The metal atom (of those within 4 Å) whose 1s level changes most at an O vacancy (charge +2) in amorphous In-Ga-Zn oxide (In:Ga:Zn = 10:1:1) was studied in LAK ΔSCF on r2SCAN geometries (remark: not checked against measurements; a learned potential made the glass; some sites aren't minima in HSE06; some sites include a lasting rearrangement of the glass), where its 1σ of the In 3d CLS (N = 26 sites with In as that atom) equals 0.30 eV and its 1σ of the Zn 2p CLS (N = 5 sites with Zn as that atom) equals 0.25 eV.